{"formula": "oxidative attack by aqueous H2O2 on the Ge–H bond of the Ge model cluster GeH(GeH3)2-H", "case": "2 extra explicit waters, c(etchant) = 1 mol/L, oxidation in one step", "xc": "ωB97M-V/SMD//B3LYP-D4", "remark": "this method missed its lab check", "relative Gibbs energy of the pre-reactive complex (25 °C, separated reactants as zero) [kJ/mol]": 25.9, "Gibbs energy ΔG of the post-reactive complex relative to the reactants at infinite separation (25 °C) [kJ/mol]": -337.6}
{"formula": "bare W(110) slab", "case": "full inhibitor layer of aniline (bound by aniline → C6H6N* + ½ H2), 1.48 nm² slab cell, inhibitor loading 2.0 molecules/nm²", "xc": "RPBE//r²SCAN+rVV10", "remark": "r2SCAN+rVV10 missed its lab check on layers' densities and losses; the full layer's count is a toss-up", "mean reaction energy per molecule [eV]": -0.58, "reaction energy for reinstating the most weakly bound molecule in the layer [eV]": -0.32}
{"formula": "protonolysis reaction TiBr4(g) + H2O2(g) → Ti(OOH)Br3(g) + HBr(g)", "xc": "PBE0-D3(BJ)//ωB97X-D3(BJ)", "remark": "the same calculation in ωB97M-V missed its lab check on transition metals' reaction enthalpies", "ΔH_rxn at 298 K [kJ/mol]": -2.9}
{"formula": "fluorinated β-Ga2O3(010), with 11.6 F per nm²", "case": "ligand transfer F* + GeCl4 → Cl* + GeFCl3, which hands Cl to a top Ga atom (originally bonded to 3 F and 2 O), 1.37 nm² cell", "xc": "r²SCAN+rVV10", "remark": "the surface is metastable, as it has a lower form", "ZPE correction to Ea (from the adsorbed state) [eV]": -0.01, "zero-point energy correction to the transition-state energy, relative to the separated reactants [eV]": 0.02, "ΔZPE_ads (before reaction) [eV]": 0.03}
{"formula": "one Cl atom replacing one O atom in amorphous In-Ga-Zn oxide (In:Ga:Zn atomic ratio 1:3:2)", "case": "O site with d(O–Ga) = 1.82 Å and d(O–Zn) = 1.99, 2.00, 2.02 Å in the defect-free cell, εF at CBM, μ = ½E(Cl2) and ½E(O2)", "xc": "DD-PBE0", "remark": "a learned potential made the glass; not checked against measurements; one site in one model", "energy required to form the defect in charge state +1 [eV]": 3.05}
{"formula": "a single Cu adatom on one layer of pseudomorphic Cu on Co(0001)", "xc": "transition-state theory on r²SCAN+rVV10 with RPBE's prefactor", "remark": "not checked against measurements; the added element's arrangement is assumed; only a scale, as the barrier is under 3 kT", "rate constant k_hop(25 °C) per path, easiest direction [s⁻¹]": 3e+11, "rate constant k_hop(100 °C) per path, easiest direction [s⁻¹]": 4.2e+11, "rate constant k_hop(250 °C) per path, easiest direction [s⁻¹]": 6.3e+11, "rate constant k_hop(400 °C) per path, easiest direction [s⁻¹]": 7.9e+11}
{"formula": "O atom adsorbed on a clean rutile GeO2(110) slab", "case": "0.93 adsorbates per nm²", "xc": "r²SCAN+rVV10", "deformation energy of the substrate [eV]": 1.86, "interaction energy between the distorted adsorbate and distorted surface [eV]": -3.58, "non-local dispersion part of the adsorption energy [eV]": -0.13, "adsorption-induced change in zero-point energy [eV]": 0.09, "highest harmonic wavenumber of the adsorbate [cm^-1]": 826}
{"formula": "gaseous TaOCl2⁺", "case": "singlet, cation of: dichlorooxotantalum", "xc": "ωB97X-D3(BJ)", "tantalum–oxygen distance [Å]": 1.672, "center-to-ligand Ta-Cl separation [Å]": 2.216, "θ_Cl-Ta-Cl [°]": 109, "bond angle ∠(Cl–Ta–O) [°]": 106}